- Ca3Ga4Si2 (C2/m): DFT-r2SCAN formation energy -0.46 eV per atom
- CaRu₄Si₂ (Cmmm): DFT-r2SCAN unscreened plasma energy of free electrons 2.53 eV, least unscreened plasma energy over polarisations 1.21 eV, lowest plasmon 16.19 eV, sunlight absorbed by an opaque piece 40 %, daylight through a 10 nm film 11 %, width of hyperbolic range 0.03 eV
- GaGe₂V₉ (Pmmm): DFT-r2SCAN electrons per atom (filled shells, V 3d) 4.0, band centre from the Fermi level (filled shells, V 3d) -1.51 eV, electrons per atom (filled shells, Ga 4s) 1.2, band centre from the Fermi level (filled shells, Ga 4s) -7.36 eV, electrons per atom (filled shells, Ga 4p) 2.8, band centre from the Fermi level (filled shells, Ga 4p) -2.82 eV
- Ca₂InS₄ (P1̄): r2SCAN shifted to the HSE06 gap refractive index at 589 nm (at 27° from b) 2.40, refractive index at 589 nm (at 13° from a) 2.43, refractive index at 589 nm (at 23° from c) 2.44